Formula & Case & Theory & Remark & Harmonic normal-mode frequency [cm-1] \\
\hline
a-SiO$_2$ with 4.1 surface OH sites per nm² & band of the symmetric Si-O stretch of OH bonded to Si (mixed with the Si-O stretch of OH bonded to Si; one mode per cell), 1.5 nm² cell & HSE06-D3(BJ) & such values missed their lab check in r2SCAN+rVV10; one small patch, and a learned potential made the glass & 911 \\